Calculated properties

oxygen on Fe(110) at +3% strain by the mean of r2SCAN and BEEF-vdW => O adsorption energy at 1/4 ML -3.45 eV, O adsorption energy from 1/4 to 1/2 ML -2.43 eV, O adsorption energy from 1/2 to 1 ML -1.47 eV, change in work function at 1/4 ML 0.58 eV, upright O vibration at 1/4 ML 461 cm⁻¹, energy of swapping the top two layers under oxygen 0.00 eV/atom